NaBaCdAs₂ (Pmmm) / HSE06 / computed bandgap energy 0.08 eV
LiCaCo(OH)₆ (P1) / r²SCAN+rVV10 / computed bandgap energy 2.49 eV
Sr₃LaP₃ (C2) / HSE06 / computed bandgap energy 1.65 eV
PuRh₃ (Pm3̄m) / PBE / computed bandgap energy 0.00 eV; vs experiment: band gap 0 eV (AuCu3 type, metallic, no gap)